DFT results

Zn-site-doped ZnO (P63mc, [Mo]/([Mo]+[Zn]) = 6.25%, N_Mo = 2.6×10²¹ cm⁻³) (neutral dopants in periodic images, cell of undoped host at r2SCAN, Cs, no SOC) was studied in r2SCAN (remark: not checked against measurements; another form is close in energy, and other methods may prefer it; one dopant per cell can't show mixed charge states), where its number of free electrons per dopant equals 1.

rutile GeO2 (P42/mnm) with Sb on 4.17% of the Ge sites (1.5×10²¹ cm⁻³) (periodic array of neutral dopants, at the undoped r2SCAN lattice, no spin-orbit coupling) was studied in LAK on r²SCAN geometries (remark: not checked against measurements), where its number of free electrons per dopant equals 1.

MgZnO2 (Pmc21) with Ce on 3.12% of the Mg sites (6.6×10²⁰ cm⁻³) (ordered alloy, periodic array of neutral dopants, at the undoped r2SCAN lattice, no spin-orbit coupling) was studied in TASK on r²SCAN geometries (remark: not checked against measurements; one dopant per cell can't show mixed charge states), where its number of free electrons per dopant equals 1.

cubic SrTiO3 (Pm-3m) with Y on 6.25% of the Sr sites (1.0×10²¹ cm⁻³) (periodic array of neutral dopants, at the undoped r2SCAN lattice, no spin-orbit coupling) was studied in LAK on r²SCAN geometries (remark: not checked against measurements; forms that distort the whole host were lower), where its number of free electrons per dopant equals 1.

Within LAK on r²SCAN geometries, Ge-doped InGaZnO4 (R3m, 4% of Zn sites, 4.9×10²⁰ cm⁻³) (Ga/Zn layer-ordered crystal, periodic neutral dopants, pristine r2SCAN cell, no SOC) (remark: not checked against measurements) is found to have a number of free electrons per dopant of 2.

ZnTe (F-43m) with I on 1.56% of the Te sites (2.8×10²⁰ cm⁻³) (periodic array of neutral dopants, at the undoped r2SCAN+rVV10 lattice, no spin-orbit coupling) was studied in TASK on r²SCAN geometries (remark: not checked against measurements), where its number of free electrons per dopant equals 1.

Within r²SCAN on r²SCAN+rVV10 geometries, 2H-stacked WSe2 (P63/mmc) in which bromine substitutes for 2.08% of the selenium atoms (impurity density 6.7×10²⁰ cm⁻³) (layered bulk, periodic dopants (q = 0), undoped r2SCAN+rVV10 cell, w/o SOC) (remark: not checked against measurements; one dopant per cell can't show mixed charge states) is found to have a number of free electrons per dopant of 1.

Within r2SCAN, 4H-SiC (P63mc) with Sb on 0.781% of the C sites (3.8×10²⁰ cm⁻³) (periodic array of neutral dopants, site beside 4 Si (hexagonal), at the undoped r2SCAN lattice, site symmetry 3m, no spin-orbit coupling) (remark: not checked against measurements; another form is close in energy, and other methods may prefer it; one dopant per cell can't show mixed charge states) is found to have a number of free electrons per dopant of 1.

Within r2SCAN, the Ia-3 phase of In2O3 with tellurium incorporated at 3.12% of its indium sites (9.5×10²⁰ dopants per cm³) (ordered array of neutral impurities, 6 nearest-neighbor O, pure host's r2SCAN lattice, local symmetry 3, spin-orbit coupling neglected) (remark: not checked against measurements; another form is close in energy, and other methods may prefer it; one dopant per cell can't show mixed charge states) is found to have a number of free electrons per dopant of 1.

Within r2SCAN, tungsten-doped Zn2SnO4 (P4122) (W on 3.12% of Zn sites, 7.7 × 10²⁰ W atoms per cm³) (ordered array of neutral impurities, 6 nearest-neighbor O, pure host's r2SCAN lattice, local symmetry 2, spin-orbit coupling neglected) (remark: not checked against measurements; one dopant per cell can't show mixed charge states) is found to have a number of free electrons per dopant of 1.